- elemental silicon [Fd-3m], under uniaxial tension along [100], all other stress components relaxed: RPBE (remark: not checked against measurements) engineering tensile strain at the peak stress 27.5 %
- gas-phase SiH2Cl2···AlCl3 adduct formed prior to ligand exchange to SiHCl3 and AlHCl2, multiplicity = 1: ωB97X-D3(BJ) entropy at 298 K and 1 bar relative to the separated reactants -147.3 J/(mol K), Cl-Al distance (additional bond between the two reactants) 2.42 Å, Cl-Al Mayer bond order (additional bond between the two reactants) 0.47, total Hirshfeld charge on the first reactant's atoms 0.24 e
- SiHF(ads) on CoSi2(111) with Si termination: r2SCAN+rVV10//rev-vdW-DF2 (remark: the same calculation in rev-vdW-DF2 missed its lab check) formation energy (against HF(g), SiH4(g) and H2(g)) -2.22 eV
- sapphire (aluminum(III) oxide), O_i defect, charge +1, spin 1/2, about C1 symmetry, nucleus: O with 4 Al at 1.85 to 2.06 Å, 2.2 Å from the atom with the most spin: HSE06 net p spin on the atom (in its PAW sphere) 0.121 electrons
- wurtzite AlN with In on 12.5% of the cation sites and Y on 12.5% of the cation sites, stress-free, one quasi-random Al36In6Y6N48 cell, single domain: HSE06 (remark: not checked against measurements) elastic constant C11 314 GPa, elastic constant C12 133 GPa, elastic constant C13 116 GPa, elastic constant C33 291 GPa, elastic constant C44 92 GPa
- (0001) surface of β-Si3N4 with 6.0 OH and 6.0 NH groups per square nanometre, tricarbonyl(trimethylenemethane)ruthenium adsorbed, A = 1.50 nm², P = 10 Pa: transition-state theory on HSE06-D3(BJ)//r2SCAN+rVV10 (remark: not checked against measurements; the slab has a lower form) log10 of the equilibrium fractional coverage by the intact molecule, ignoring reactions (250 °C) -8.1
- freestanding (001)-oriented HfO2 thin film 6 cation layers thick, cut from the ferroelectric orthorhombic Pca2_1 phase, polar axis c, 1×2 cell, with 2 × (OH⁻ added on the positive face and H⁺ added on the negative face), doped with 1 La for Hf and 1 F for O per 52 Å² cell, dopants in the outermost cation layer at the polarization's positive face: LDA on r2SCAN+rVV10 geometries (remark: not checked against measurements; sensitive to the arrangement of H) change on doping in the vacuum-level step (polarization's positive face minus polarization's negative face) 0.02 eV
- Lu5Au2Te2 [Cmce], structure optimized with r2SCAN, axes chosen so that a > c > b: PBEsol (remark: without dispersion, so weakly bound layers or chains may lie too far apart) product ρλ of resistivity and mean free path (constant mean free path, along a) 63.9 ×10⁻¹⁶ Ω m², product ρλ of resistivity and mean free path (constant mean free path, along b) 29.9 ×10⁻¹⁶ Ω m², product ρλ of resistivity and mean free path (constant mean free path, along c) 21.9 ×10⁻¹⁶ Ω m², product ρλ of resistivity and mean free path (constant mean free path, from the conductivity's mean over directions) 31.7 ×10⁻¹⁶ Ω m²
- monoclinic hafnium(IV) oxide, F_i–H_i pair, total magnetic moment 1 μB for q = -1 and 0 μB for q = -2, metastable configuration at q = -1: DD-r2SCAN (remark: one charge is never the lowest (negative U); the pair isn't bound at some charges) mass-weighted displacement ΔQ between the charge states (-1/-2) 3.44 amu^½ Å, largest displacement of an atom between the charge states (-1/-2) 0.44 Å
- SiO2 on strained Si0.75Ge0.25(001), lattice-matched in-plane to Si, Si dangling bond (backed by two Si and one Ge, a centre of the Pb family) near the interface, 0.9 Å into the Si0.75Ge0.25 from interface 1, total charge 0, reaction: Si-H + HCl → Si-Cl + H2: r2SCAN + harmonic transition-state theory (remark: one path at one site in one model; only H's modes are counted; no tunnelling; not checked against measurements) kinetic isotope effect on the forward rate, hydrogen over deuterium (at 125 °C) 2.1, kinetic isotope effect on the forward rate, hydrogen over deuterium (at 400 °C) 1.7, kinetic isotope effect on the reverse rate, hydrogen over deuterium (at 125 °C) 2.0, kinetic isotope effect on the reverse rate, hydrogen over deuterium (at 400 °C) 1.9
- decomposition of surface-bound SiH2 to surface-bound SiH and hydrogen adatom on Ru(0001): harmonic transition-state theory on optB88-vdW//rev-vdW-DF2 (remark: the same calculation in rev-vdW-DF2 missed its lab check on barriers) log10 of the backward rate constant in s⁻¹ (300 °C, per site at unit coverages) 12.0
- the (301) twin boundary in MnP-type NiSi: r2SCAN shortest Ni-Ni distance 2.45 Å, shortest Ni-Si distance 2.17 Å, shortest Si-Si distance 2.34 Å